Simulation summary

Within HSE06, LaFeAl2O6 (P4/mmm) (remark: not the ground state) is found to have a net magnetization of 0.50 μ_B/atom.